compound, case, theory, remark, shortest Al–O bond length [Å], largest bonded Al–O distance [Å], substrate–adsorbate bond distance d(Al–Cl) [Å]
bare amorphous Al2O3, "surface Al atom (bonded to 4 O, and to Cl of the adsorbate; 1.0 Å below the adsorbate-free surface's top heavy atom) beside reacted ZrCl4 (split into Cl3Zr (on Al and O) and Cl (on Al)), coverage 0.90 per nm²", r2SCAN+rVV10, "one small patch, and a learned potential made the glass; other products may be lower", 1.80, 1.91, 2.22